* ClF3 on fluorinated bixbyite Y2O3(111) (3.1 bridging F/nm²), coverage 0.52 per nm², reacted: split into F2Cl (on Y) and F (on Y), 1 Cl-F bond opened: RPBE-D3//r²SCAN+rVV10 (remark: not checked against measurements; other products may be lower) reactive adsorption energy relative to the gas-phase molecule (negative = exothermic) -3.68 eV
* amorphous indium gallium zinc oxide with an atomic ratio of In:Ga:Zn = 1:4:1, Zn atom (bonded to 4 O at 1.91 to 2.11 Å), quenched sample no. 8, free of defects: HSE06 on r²SCAN geometries (remark: such values missed their lab check; a learned potential made the glass) ⁶⁷Zn NQCC (C_Q) -24.9 MHz
* monoclinic HfO2 in P2_1/c, complex formed by N replacing O and the Li interstitial (N_O–Li_i), charge +1, spin 1/2, on the O site with 3 Hf at a mean 2.08 Å, about C1 symmetry, nucleus: Hf with 6 O at 2.03 to 2.25 Å and 1 N at 2.22 Å, 2.22 Å from the atom with the most spin: HSE06 hybrid DFT (remark: this charge is never the stable one; the isotropic part lacks core polarization) principal component of A(¹⁷⁷Hf) with the smallest absolute value -9.47 MHz, ¹⁷⁷Hf principal hyperfine coupling constant (middle by magnitude) -11.1 MHz, hafnium-177 hyperfine interaction tensor eigenvalue farthest from zero -12.4 MHz
* AlN, complex formed by Ge replacing Al and Li replacing Al (Ge_Al–Li_Al), charge +1, spin 1, about C1 symmetry, nucleus: Li with 4 N at 1.90 to 2.30 Å, part of the defect, 2.17 Å from the atom with the most spin: HSE06 hybrid DFT (remark: the ground state is unsure) ⁷Li Fermi contact coupling A_iso -2.38 MHz, ⁷Li dipolar hyperfine coupling T (A∥ = a_iso + 2T) -1.65 MHz, CQ(⁷Li) 0.39 MHz, electric field gradient asymmetry parameter 0.42, Voronoi spin population of the atom 0.072 electrons, site-projected net spin of p character (PAW sphere) 0.008 electrons
* LiNbO3-type LiO3Ta, Ba replacing Ta (Ba_Ta): G0W0@r²SCAN + r²SCAN relaxation energies (remark: the host's gap is unsure; the carriers probably lie mostly on the host's atoms; not converged with the cell's size; not checked against measurements) transition level (+3/+1) above Ev 1.62 eV
* tetragonal F2Mg, Ni interstitial (Ni_i), μi = μi(pure element) for every species: HSE06 hybrid DFT (remark: a lower state may be missing; a hybrid suits this metal reservoir poorly; not checked against measurements) defect formation energy E^f for a mid-gap Fermi level 2.32 eV, preferred defect charge q with the electron chemical potential at mid-gap 2 e, formation energy at the VBM for charge state +2 -7.14 eV, formation energy at the VBM for charge state +1 -2.05 eV, formation energy at the VBM for charge state 0 5.55 eV, formation energy at the VBM for charge state -1 14.38 eV
* amorphous LaAlO3, reaction Al-O + H2S → Al-SH + H-O of one molecule with one Al-O bond, at one 1.78 Å bond picked as typical, with the attacked Al bonded to 4 O, and the leaving O to 2 Al and 2 La at angles of 95°, 100° and 135° to the bond: r²SCAN+rVV10 (remark: this method missed its lab check on reaction energies; a learned potential made the glass; other bonds change too; the search is unsure in glasses with a metal; the molecule falls apart with no barrier; includes a lasting rearrangement of the glass) reaction energy relative to the gas-phase molecule and the pristine glass (negative = exothermic) 2.56 eV
* monoclinic O2Zr, complex formed by Ge replacing Zr and Ta replacing Zr (Ge_Zr–Ta_Zr), charge -1, atom: O with 1 Ta at 2.07 Å and 2 Zr at 2.15 to 2.17 Å, 2.1 Å from the defect: HSE06 ΔSCF on r²SCAN geometries (remark: such values missed their lab check) ΔEB(O 1s) relative to the same site in the perfect lattice -0.62 eV, ΔEB(O 1s) relative to the perfect-crystal O site average -0.37 eV
* AlAs in F-43m, in tension along [210], other stresses relaxed: r2SCAN meta-GGA lateral strain ε_lat parallel to [001] at 30% axial extension -18.5 %
* BiSbTe3 in P2/m, Ge replacing Te (Ge_Te), ordered alloy, 2n, first shell of 1 Sb plus 2 Bi averaging 3.04 Å: DD-RSH-CAM (remark: an unsure finite-size correction; spin-orbit coupling matters here, and is left out; this method missed its lab check) transition level (0/-2) above Ev 0.02 eV, transition level (0/-2) below Ec 0.45 eV
* alpha-quartz SiO2 in P3221, P on Si's site next to interstitial O, net spin 0 μB at charge +1 and 1 μB at charge 0, in a metastable form at charge 0: DD-r²SCAN (remark: a lower electronic state was found; one vibration describes it poorly; from an extrapolated curve; such barriers missed their lab check, and real ones can be far lower) ΔEb for electron capture, q = +1 (classical, from potential energy curves along the configuration coordinate) 0.02 eV
* ZrSi2 in Cmcm, interstitial F, under 1 bar of F2, if no compound forms: PBEsol on rescaled r²SCAN geometries (remark: not checked against measurements; beyond the dilute limit, so only a formal value) base-10 logarithm of the solid solubility of fluorine at 100 °C in atoms per matrix atom 1.2, base-10 logarithm of the solid solubility of fluorine at 400 °C in atoms per matrix atom -1.3
* a-SiOₓ (x = 1.5, Si44O66 model), reaction Si-O + NH3 → Si-NH2 + H-O of one molecule with one Si-O bond, single typical bond, r = 1.62 Å, nearest neighbors 3 O + 1 Si for the attacked Si and 2 Si for the leaving O, θ(Si–O–Si) = 150°: r²SCAN+rVV10 (remark: this method missed its lab check on reaction energies; the glass is a bond-switching model; other bonds change too) Gibbs energy of reaction ΔrG (25 °C, all partial pressures 1 bar) 1.74 eV, Gibbs energy of reaction ΔrG (400 °C, all partial pressures 1 bar) 2.39 eV, Gibbs energy of reaction ΔrG (900 °C, all partial pressures 1 bar) 3.20 eV
* AlRu in Pm-3m, vacancy-assisted Re migration, initial configuration Re on Ru site plus V(Ru), ground-state pair has Re shifted to the Al site: r2SCAN meta-GGA (remark: this method missed its lab check; an upper bound) activation energy for diffusion with a frozen-in vacancy concentration 2.07 eV
* SiCl4* on TaSi2(10-12) (Si-terminated) with 7.9 Cl per nm² pre-adsorbed, cell cross-section 1.53 nm^2: rev-vdW-DF2 (remark: the surface itself rearranges; the layer rearranges into a lower form than its reference; may include a further rebuilding of the surface) longest Cl-Si bond length in the adsorbate 2.04 angstrom
* N loss from HCN* to give CH* and N* on the Si-terminated (112) facet of tetragonal-phase WSi2 already covered by 12.1 N adatoms per nm², cell cross-section 1.24 nm^2: harmonic transition-state theory on rev-vdW-DF2 (remark: this method missed its lab check on clean surfaces' barriers; the layer has a lower arrangement that the search missed; the barrier may be too high, as the path starts above the reactants' lowest state; the saddle has no imaginary mode on a rigid slab; the surface itself rearranges; counts from the reactant's rearranged layer; the top may be too high, as its layer is in a higher form than the reactant's; may include a further rebuilding of the surface; a lower path, on which other bonds change too, may exist; the barrier may be too low, as DFT didn't follow the whole path; any barrier to entering the layer is left out) log10(sr) at 300 °C, with sr the reactive sticking coefficient without blocking by the layer -2.3
* clean wz-ZnO(10-10) surface, surface Zn atom (bonded to 3 O, and to S of the adsorbate; 0.1 Å above the adsorbate-free surface's top heavy atom; Zn-O 1.91 to 2.01 Å, Zn-adsorbate S 2.43 Å) beside reacted H2S (split into SH (on Zn) and H (on O)), adsorption density 0.75 nm⁻²: PBEsol ΔSCF on r²SCAN+rVV10 geometries (remark: its lab check passed, but had no case like this; other products may be lower) Zn 2p3/2 binding energy shift relative to the substrate peak 0.23 eV
* an extra Ta atom in amorphous Ti38B25N37, relaxed from the largest voids, mean over sites: r2SCAN meta-GGA (remark: a learned potential made the glass) Bader partial charge of tantalum at rest, not at the saddle point 1.56 e, Bader volume of Ta at rest 13.0 Å³, m_Ta at the local minimum 0 μ_B, nearest-neighbor distance of Ta in the relaxed structure 2.06 angstrom
* free-standing single-layer hexagonal BN, one impact of a neutral 5 eV O atom, incident along the normal, aimed at a point 0.1 Å from the highest B atom, on a line that passes 0.10 Å from B at the top and 1.38 Å from N at the top, slab at 0 K, at the moment of the greatest force on the projectile: r²SCAN molecular dynamics (remark: one trajectory, not a mean) force on the incident particle 24.6 eV/Å, internuclear distance between the projectile and the closest B atom 1.12 angstrom, depth of the impinging particle referenced to the topmost atom of the host (positive downwards) -1.21 angstrom
* bare, unpassivated (111) Cu2O, surface Cu atom (bonded to O, and to O of the adsorbate; 0.6 Å below the adsorbate-free surface's top heavy atom) beside intact adsorbed HCOOH, adsorption density 0.81 nm⁻²: PBEsol ΔSCF on r²SCAN+rVV10 geometries (remark: its lab check passed, but had no case like this; another termination may be more stable; the surface is metastable, as it has a lower form; partly dissociated, with a bond stretched by over 18%; includes a rearrangement of the slab; its calibration, in a metal, may not carry over; less sure for a transition metal in a compound) binding energy Eb of the copper 2p3/2 level with respect to the vacuum level of the surface without adsorbates (calibrated to one measured line) 937.62 eV
* Nd-doped polar orthorhombic HfO2 (Pca2₁) with Nd on 6.25% of cation sites and charge-compensating vacancies on 1.56% of O sites, +2% biaxially strained (111) film, disorder represented by a single Hf30Nd2O63 SQS, concerted polarization flip along the tetragonal pathway: DFT (PBEsol) (remark: not checked against measurements; the tetragonal structure is no minimum here, so the path may pass by others) ferroelectric switching energy barrier 54.2 meV per formula unit, ΔE between final and initial polarization states, E_final − E_initial, with dopants kept on their original sites 24.6 meV per formula unit, spontaneous polarization Ps (half the switched charge along c) 43.6 μC/cm²
* Si40O40N18C10H14 model of amorphous SiOCN with 11 at.% hydrogen, reaction Si-C + HBr → Si-Br + H-C of one molecule with one Si-C bond, single reactive Si–C bond (2.03 Å, chosen for low TS energy), attacked Si coordinated to 1 O, 1 N and 2 C, leaving C coordinated to 4 Si, making 99°, 115° and 116° with the bond: PBE0-D3(BJ) on r²SCAN+rVV10 geometries (remark: not checked against measurements; the glass is a bond-switching model) ΔE(free molecule + empty glass → pre-reaction complex) -0.61 eV
* InP, Ni replacing In (Ni_In), lowest-energy structure taken separately for each charge: DD-r²SCAN acceptor level (0/-1) above Ev 0.39 eV, pressure coefficient of the (0/-1) charge transition level with respect to the valence band edge 15 meV/GPa, pressure coefficient of EC − ε(0/-1) 73 meV/GPa; vs measured: InP (F-43m): defect level above the valence band 0.48 eV (for Ni, first acceptor, isolated substitutional, DLTS)
* Al2SbAs in P-4m2, Cd on Al's site, an ordered alloy, with the pure elements as reservoirs: rev-vdW-DF2 with HSE06 band edges (remark: not checked against measurements) defect formation energy E^f for a mid-gap Fermi level 1.07 eV, preferred defect charge q with the electron chemical potential at mid-gap -1 e
* alpha-BeO, complex formed by F replacing O and a vacancy on the Be sublattice (F_O–V_Be), charge -1, atom: Be with 3 O at 1.60 to 1.63 Å and 1 F at 1.68 Å, 1.7 Å from the defect: r²SCAN ΔSCF (remark: such values missed their lab check, which had only other elements) Be 1s core-level shift (CLS) referenced to the ideal bulk crystal 0.27 eV
* hydroxylated rutile SnO2 (110) surface with terminal and bridging OH densities of 4.7 and 4.7 nm⁻² respectively, reaction O-H* + O-Sn(OH)3* → (O)2Sn(OH)2* + H2O (condensation; following O-H* + SnCl4 → O-SnCl3* + HCl and then O-SnCl3* + H2O → O-SnCl2(OH)* + HCl and then O-SnCl2(OH)* + H2O → O-SnCl(OH)2* + HCl and then O-SnCl(OH)2* + H2O → O-Sn(OH)3* + HCl; the grafted Sn is bonded to one O and one OH of the surface), periodic surface cell, 1.29 nm²: r²SCAN+rVV10 (remark: sensitive to the slab's thickness) TS distance between the H and O atoms that become bonded 1.14 angstrom, TS bond length of the O–H bond that is cleaved 1.27 angstrom, TS bond length of the Sn–O bond that is cleaved 2.11 angstrom, lower-bound estimate of the transition structure's imaginary frequency 88 cm⁻¹
* Ir(111) slab with a p(2×2) array of O adatoms in threefold fcc positions (¼ monolayer), C atom (bonded to H and C, and to O of the surface) of intact adsorbed C2H2, adsorption density 0.98 nm⁻²: r²SCAN+rVV10 (remark: a bond of the surface opens) C-H bond distance 1.10 angstrom, r(C-C) 1.42 angstrom, length of the C-O bond to the substrate 1.26 angstrom, height above the topmost non-hydrogen atom of the adsorbate-free surface 1.3 angstrom
* Ru in P6_3/mmc, pure shear stress on the (10-11) plane in the [-12-10] direction: r2SCAN meta-GGA (remark: past the first instability in r2SCAN) bond length d of the most stretched Ru–Ru pair at a shear strain of 14% 2.887 angstrom, bond length d of the most stretched Ru–Ru pair at a shear strain of 17.5% 2.946 angstrom, bond length d of the most stretched Ru–Ru pair at a shear strain of 18.8% 2.973 angstrom, bond length d of the most stretched Ru–Ru pair at a shear strain of 21% 3.023 angstrom, bond length d of the most stretched Ru–Ru pair at a shear strain of 24.5% 3.289 angstrom
* Cl substituting for Al at the metastable form of the coincidence interface of Al-terminated θ-CuAl2(001) with N-terminated WC-type TaN(0001), one solute atom per 1.08 nm², matched at 3:15 surface cells, rotated by 15°, TaN strained by 0.1% and -3.7%: r2SCAN meta-GGA (remark: this method missed its lab check; an idealized interface, with no sites tried inside the TaN; the clean interface may be only metastable; may depend strongly on the coverage; a lower structure may exist; the fracture surfaces are metastable; a lower, rearranged form isn't counted; the conductor would break within itself first) solute-induced change in the work of separation per solute atom in the Rice-Wang model, solute on the CuAl2 side after fracture (negative = embrittling) -2.61 eV, solute-induced change in the work of separation per unit area, with the solute left on the CuAl2 fracture surface -0.39 J/m²
* bare amorphous InGaZnO4, one impact of a neutral 5 eV H atom, along the normal, aimed 0.1 Å from the highest In atom, closest distance of the line 1.69 Å to O at the top and 0.10 Å to In 1.2 Å below the top, with the slab at 0 K, depths taken from the host's highest atom, positive beneath, negative above: r²SCAN molecular dynamics (remark: one trajectory, not a mean; a learned potential made the glass) distance from the impinging particle to its closest neighbor after 12.4 fs of simulation time 2.06 angstrom, distance from the impinging particle to its closest neighbor after 14.5 fs of simulation time 2.48 angstrom, distance from the impinging particle to its closest neighbor after 16.6 fs of simulation time 2.96 angstrom
* Ge, substitutional S impurity (S_Ge), lowest-energy structure taken separately for each charge: DD-r²SCAN V_rel (q = +2, EF = VBM) 4.6 Å³, relaxation volume for q = +2, EF at the CBM 20.1 Å³, linear strain dependence of the formation energy under in-plane biaxial tension on (001), defect charge +2, Fermi level pinned at the valence band edge -27 meV/%, dE^f/dε under [110] uniaxial tension, charge state +2, EF = EV -13 meV/%
* bare Mo(110), band of the C-H stretch of CH3 bonded to N (the lower in wavenumber of 2 such; 2 modes per cell) at the reacting site before the step NMe2* → MeN=CH2* + H* (earlier: NMe2 is adsorbed alone), 1.1 nm² cell: r²SCAN+rVV10 average length of the bonds undergoing the stretching vibration 1.105 angstrom, longitudinal Cartesian force constant between the bonded atoms 25.7 eV/Å²